PBEsol run on Sn3SeTe2 [P-3m1], (10-10) surface, 15.1 Å film finished: ionization potential = 4.28 eV
PBE run on BP, two-dimensional (2D) nanosheet finished: ionization potential = 5.13 eV
PBE run on WMoO4 [Cm], sheet, 1 layer finished: ionization potential = 6.65 eV
PBEsol run on CoAlO3 [R-3], (0001) surface, 8.6 Å film finished: ionization potential = 6.75 eV
PBEsol+D3 run on Cd3MgS2Se2 [Cm], (010) facet, 6.3 Å film finished: ionization potential = 5.92 eV
PBEsol run on Cu2Na3F5 [I4/mmm], (110) facet, 7.1 Å film finished: ionization potential = 3.25 eV
PW91 run on AlGa2As3 [Imm2], (010) facet, 18.3 Å film finished: ionization potential = 5.00 eV
WC run on Al2In3P3As2 [R3m], (11-20) facet, 6.2 Å film finished: ionization potential = 5.21 eV
PBEsol run on InScN2 [P3m1], (11-20) surface, 5.3 Å film finished: ionization potential = 4.48 eV
LDA run on Al3In3P3Sb2As [P31m], (10-10) facet, 18.9 Å film finished: ionization potential = 4.60 eV
PBE+D3(BJ) run on Mg3Zn2O5 [Immm], (010) surface, 4.3 Å film finished: ionization potential = 5.22 eV
r2SCAN run on AlGaAsSb [P3m1], (11-20) facet, 8.4 Å film finished: ionization potential = 5.29 eV
LDA run on WMoSe4 [C2/m], sheet, 1 layer finished: ionization potential = 5.46 eV
PBE run on Al4InP2As3 [R3m], (11-20) facet, 8.0 Å film finished: ionization potential = 5.48 eV
HSE06 run on Pb4S3Se [R-3m], (11-20) facet, 10.7 Å film finished: ionization potential = 4.80 eV
PBE run on NbTaO5 [Pmn2_1], (100) facet, 3.9 Å film finished: ionization potential = 6.78 eV
RPBE run on BaS2 [Cmcm], (001) facet, 6.0 Å film finished: ionization potential = 3.81 eV
PBE run on SnO2 [P3_221], (0001) facet, 10.4 Å film finished: ionization potential = 7.07 eV [lab value: SnO2 (P42/mnm): ionisation energy 8.6 eV]
LDA run on TiGe2O6 [C2], (001) facet, 11.6 Å film finished: ionization potential = 8.62 eV
PBE0@PBE run on GeSiO4 [P2_1], (100) facet, 4.4 Å film finished: ionization potential = 10.15 eV
PW91 run on ZnMg2Si3N6 [Cm], (010) facet, 4.6 Å film finished: ionization potential = 5.08 eV
PBE run on HfTiNi2Sn2 [Pmn21], (110) surface, 11.5 Å film finished: ionization potential = 4.09 eV
PBE+D3(BJ) run on GaIn2N2As [P3m1], (11-20) facet, 7.2 Å film finished: ionization potential = 4.64 eV
r2SCAN run on V2Cl2FBr3, two-dimensional (2D) nanosheet (remark: doubtful) finished: ionization potential = 6.48 eV
RPBE run on InBi [F-43m], (110) surface, 4.8 Å film finished: ionization potential = 4.31 eV
PBE run on Sc2InBN4 [Cm], (010) facet, 3.4 Å film (remark: doubtful: the cells may differ in a second way, such as a distortion that only some of them made, so their differences needn't come from the stated change) finished: ionization potential = 4.90 eV
HSE06 run on zinc-blende SnGe, (110) facet, 8.7 Å film, hydrogen-capped finished: ionization potential = 4.83 eV
LDA run on Ge2SeTe [Cm], (010) facet, 6.1 Å film finished: ionization potential = 5.31 eV
PBE+D3(BJ) run on PtSnS2Se2 [C2/m], two-dimensional (2D) nanosheet, 1 layer finished: ionization potential = 5.42 eV
PBEsol+D3 run on α-GaAgO2 [R-3m], (11-20) facet, 9.0 Å film finished: ionization potential = 5.26 eV
r2SCAN run on AlGa2PAs2 [Imm2], (010) facet, 5.9 Å film finished: ionization potential = 5.66 eV
HSE06 run on Sb4S3Te3, two-dimensional (2D) nanosheet (remark: doubtful) finished: ionization potential = 5.34 eV